DFT results

bare AlN (10-10) substrate, O atom (in C4H10AlO; bonded to C and Al, and to Al of the surface) of reacted AlMe2(OiPr) (split into C4H10AlO (on Al and N) and CH3 (on Al)), areal coverage of 0.59 per square nanometer
functional: r²SCAN ΔSCF on r²SCAN+rVV10 geometries
remark: not checked against measurements; other products may be lower
O 1s CLS vs. the central O of C–O–Al in gaseous Me2AlOiPr: 0.42 eV
initial-state part of the O 1s shift (relative to O bonded to C and Al in gaseous AlMe2(OiPr)): 1.80 eV
final-state (screening) part of the O 1s shift (relative to O bonded to C and Al in gaseous AlMe2(OiPr)): -1.38 eV

Mo (molybdenum) (Im-3m, No. 229), random distribution of Ga on the Mo sublattice, defect-to-lattice-site ratio 12.0:100
functional: PBEsol
D_calc: 10.2 g/cc
volume dilatation referred to a perfect lattice of as many sites (uncertain by no less than 0.5 percentage points): -0.8 %

an extra Tl atom in amorphous Al2O3, charge +3, mean over cells' lowest sites
functional: r2SCAN
remark: a learned potential made the glass
Q_B(Tl): 1.62 e
total magnetization: 0.0 Bohr magnetons

initially bare Ru(10-10), after adsorbing 13.1 I per nm², reaction HI(g) → I(surface) + 1/2 H2(g), 0.92 nm² cell
functional: RPBE//r²SCAN+rVV10
remark: r2SCAN+rVV10 missed its lab check; a rebuilt layer, which a real surface needn't reach; its electronic state is in doubt; r2SCAN+rVV10's magnetism here may be an artefact
mean ΔE_rxn from zero up to this coverage: -0.56 eV

surface reaction Rh(acac)(CO)2* → Rh(CH3C(O)CHC(CH2)O)(CO)2* + H* on the Rh(111) surface carrying 11.4 preadsorbed Al per square nanometre, 1.57 nm² cell, acac: acetylacetonate
functional: rev-vdW-DF2
remark: the layer has a lower arrangement that the search missed; the surface itself rearranges; the search may have missed a lower arrangement of the layer; further bonds break past the saddle
r(C···H) of the scissile bond in the transition structure: 1.64 angstrom
ν_imag of the transition state (magnitude, slab frozen): 737 cm^-1
total net Bader charge of the adsorbed species in the TS geometry: -3.64 e
ZPE correction to the forward barrier: -0.16 eV

V_O–H pair near the Al2SiO5/GaN(0001) heterointerface, depth 0.8 Å in a-Al2SiO5 from interface 1 with the Ga face (0001) of GaN
functional: r2SCAN
remark: one site in one model; the passivant doesn't stay bonded at the defect; this method missed its lab check
length of the O-H bond, charge +3: 0.983 angstrom
harmonic O–H stretching wavenumber in charge state +3: 3394 cm^-1
anharmonic oxygen-hydrogen stretching wavenumber, charge +3: 3136 cm^-1
harmonic O-D stretch wavenumber at charge state +3: 2471 cm^-1
anharmonic O-D stretching frequency, charge state +3: 2334 cm^-1

pyridine adsorbed on GaN(0001), with H on three in four of the top Ga atoms, adsorbed without dissociation, 0.95/nm²
functional: r²SCAN+rVV10
remark: the slab has an unscreened polarization field; at best metastable, as a reacted form is lower in r2SCAN+rVV10; a bond of the surface opens
net QTAIM charge of the adsorbate: 0.12 e
E_vac(after adsorption) − E_vac(before adsorption): -1.71 eV

the gas-phase ligand exchange SiF4 + AlI3 → SiF3I + AlFI2
functional: PW6B95-D3(BJ)//ωB97X-D3(BJ)
remark: not checked against measurements; the saddle lies below the separated products
singlet TS enthalpy relative to isolated reactants (T = 298 K): 34.9 kJ mol⁻¹

ZrSiO4 (zirconium orthosilicate) (I4_1/amd, No. 141), F–F complex (F(O)–F(O)), charge +1, spin 1/2, about C2 symmetry, nucleus: O with 1 Si at 1.64 Å and 2 Zr at 2.14 to 2.33 Å, 2.33 Å from the atom with the most spin, mean of 2 alike
functional: r²SCAN on HSE06 geometries
remark: this charge is never the stable one
¹⁷O nuclear quadrupole coupling e²Qq/h: -2.86 MHz
spin-up minus spin-down electron count in the atom's Voronoi cell: 0.012 electrons

amorphous In-Ga-O with In:Ga = 2:1, O atom (bonded to 1 In and 2 Ga at 1.85 to 2.15 Å), pristine structure from quench run 3
functional: HSE06 on r²SCAN geometries
remark: such values missed their lab check; a learned potential made the glass
¹⁷O quadrupole coupling C_Q (eQV_zz/h): 3.20 MHz

wurtzite zinc(II) oxide, Si–Ag complex (Si(Zn)–Ag(Zn)), charge +1, C1 symmetry, local vibrational mode: the 2nd highest of 5
functional: RPBE at r²SCAN's lattice
remark: its lab check passed, but had no case like this
wave number within the harmonic approximation: 821 cm^-1

zinc-blende gallium(III) arsenide (F-43m, No. 216), Ga–B complex (Ga(As)–B(Ga)), charge -1, spin 1/2, about Cs symmetry, nucleus: Ga with 3 As at 2.46 to 2.52 Å and 1 Ga at 2.52 Å, 2.52 Å from the atom with the most spin, mean of 2 alike
functional: HSE06
spin-up minus spin-down electron count in the atom's Voronoi cell: 0.150 electrons
PAW-sphere s spin population of the atom: 0.037 electrons
atomic p spin population ρ_p (PAW sphere): 0.099 electrons
integrated d spin density inside the atomic PAW sphere: 0.007 electrons

amorphous Ga-Zn-O with Ga:Zn = 2:1, O atom (bonded to 3 Ga; 3.35 Å from the defect) at an O vacancy (charge 0; the missing O was bonded to 2 Ga and 1 Zn; nearest metals Ga at 1.7 Å, Zn at 1.7 Å, Ga at 2.4 Å, Ga at 3.2 Å and Ga at 3.5 Å)
functional: HSE06 on r²SCAN geometries
remark: such values missed their lab check; a learned potential made the glass
¹⁷O quadrupole coupling C_Q (eQV_zz/h): 4.52 MHz

α-cristobalite SiO2(101) with 4.9 single silanols per nm², band of the O-H stretch of hydrogen-bonded OH bonded to Si (one mode per cell) at the reacting site after the step Hf-O-H* + TiCl4 → Hf-O-TiCl3* + HCl (earlier: HfCl4 binds at O-H and loses Cl as HCl, then H2O replaces the grafted group's Cl with OH, releasing HCl (three times)), 1.6 nm² cell
functional: r²SCAN+rVV10
remark: such values missed their lab check in r2SCAN+rVV10; the product may have lower forms
wave number (harmonic): 3528 cm^-1
vibrational wavenumber in the harmonic approximation with hydrogen exchanged for deuterium: 2573 cm^-1

reaction Co(tmeda)Cl2* + SiCl3* → Co(tmeda)Cl* + SiCl4* on Si-terminated CoSi2(111), tmeda: tetramethylethylenediamine
functional: harmonic transition-state theory on r²SCAN+rVV10//rev-vdW-DF2
remark: the same calculation in rev-vdW-DF2 missed its lab check on barriers; close to its periodic image, so may depend on the cell's size; further bonds break past the saddle
log10(k_f/s⁻¹) at 200 °C, per site at unit coverages: 2.8
log10(k_f/s⁻¹) at 300 °C, per site at unit coverages: 4.6
log10(k_f/s⁻¹) at 400 °C, per site at unit coverages: 5.9

gas-phase ligand exchange Sc(Me-amd)Cp2 + BH3 → ScHCp2 + BH2N(C(CH3)(NCH3))(CH3), Me-amd: N,N'-dimethylacetamidinate
functional: PBE0-D3(BJ)//ωB97X-D3(BJ)
remark: not checked against measurements
enthalpy of reaction at 298 K: 40.7 kJ mol⁻¹

diffusion of the interstitial C along the coincidence interface of IrAl(110) with O-terminated α-quartz SiO2(0001), 10:6 heterointerface supercell, azimuthal angle 0°, misfit strain of 1.4% and -0.6% accommodated in SiO2
functional: r2SCAN
remark: this method missed its lab check; an idealized interface
migration energy barrier in the [001] direction: 2.71 eV
migration energy barrier in the [1-10] direction: 2.32 eV
excess migration barrier over bulk for the easiest direction: 2.10 eV
migration barrier in the easiest direction minus the bulk's, plus the segregation energy: -2.88 eV

(110)-oriented Si slab terminated with one H per top atom and then given 9.6 F-for-H substitutions per nm², recoil ejection of F from the surface, individual trajectory of fluorine recoiling perpendicularly outward from 0.05 Å below the slab's highest atom, initial kinetic energy 7.238 eV, 1 F–Si bond to the surface, 0 K, 1.25 nm² cell
functional: r²SCAN molecular dynamics
upward displacement of the F atom at 6.52 fs: 0.54 angstrom
upward displacement of the F atom at 14.16 fs: 1.06 angstrom
upward displacement of the F atom at 23.58 fs: 1.58 angstrom
upward displacement of the F atom at 35.4 fs: 2.07 angstrom
upward displacement of the F atom at 49.9 fs: 2.54 angstrom
upward displacement of the F atom at 70.04 fs: 3.06 angstrom

reconstructed fluorinated β-Ga2O3(010) with terminal and bridging F, after replacing 0.7 O per nm² by 2 F each, reaction O(surface) + 2 HF(g) → 2 F(surface) + H2O(g), simulation cell with a 1.37 nm² cross-section parallel to the surface
functional: RPBE//r²SCAN+rVV10
remark: not checked against measurements; a rebuilt layer, which a real surface needn't reach
mean ΔE_rxn from zero up to this coverage: -1.02 eV

SiH3Cl* → SiH3* + Cl* on Si-terminated NbSi2(10-12) with 13.7 Si/nm² preadsorbed, 1.53 nm² of surface per periodic cell
functional: harmonic transition-state theory on r²SCAN+rVV10//rev-vdW-DF2
remark: the same calculation in rev-vdW-DF2 missed its lab check on clean surfaces' barriers; the surface itself rearranges; the layer has a lower arrangement that the search missed
log10 of the reverse rate coefficient in s⁻¹ per surface site at 300 °C, for unit coverages of the reacting species: -3.3

amorphous In-Ga-O with In:Ga = 1:2, Ga atom (bonded to 4 O at 1.81 to 1.86 Å), pristine structure from quench run 8
functional: HSE06 on r²SCAN geometries
remark: such values missed their lab check; a learned potential made the glass
C_Q(⁷¹Ga): 14.4 MHz

polar o-phase (Pca21) Hf0.5Zr0.5O2 (111) layer between two grounded Pt (111) contacts, 6 cation planes thick, ordered alloy, fcc Pt strained to fit the film, abrupt single-domain model, polarization counted from cubic fluorite, polarized from bottom to top, with one O vacancy just under cation plane 6 from the bottom (by its place in the cubic fluorite), on a site that is threefold in the bulk, one per 45 Å², neutral cell
functional: r²SCAN+rVV10
remark: not checked against measurements; an electrode reconstructed; the vacancy moved to another sort of site, and these values are for that one
relaxed vacancy–Zr nearest-neighbor distance: 2.00 angstrom
relaxed vacancy–Pt nearest-neighbor distance: 1.62 angstrom
relaxed vacancy–O nearest-neighbor distance: 2.20 angstrom
relaxed vacancy–Hf nearest-neighbor distance: 2.18 angstrom

missing silicon atom near the interface of pseudomorphic Si0.75Ge0.25 on Si(001), 3.4 Å deep in Si0.75Ge0.25, measured from interface 1
functional: r2SCAN
remark: one site in one model; one charge is only metastable; a nearby site is lower; a lower state of another sort isn't counted; the same calculation in HSE06 missed its lab check
trap energy E_T − E_V for the +1/0 transition, with respect to the Si0.75Ge0.25 valence band: -0.23 eV
trap energy E_T − E_V for the -1/-2 transition, with respect to the Si0.75Ge0.25 valence band: -0.08 eV

sixfold-coordinated site on the α-AlF3 (01-12) surface, reaction Al* + 3 F* + 2 C2H6(g) → Al vacancy + AlF(C2H5)2(g) + 2 HF(g) at a top Al atom (originally bonded to 6 F), simulation cell with a 1.92 nm² cross-section parallel to the surface
functional: RPBE//r²SCAN+rVV10
remark: r2SCAN+rVV10 missed its lab check on which materials etch
overall ΔE per removed atom: 7.11 eV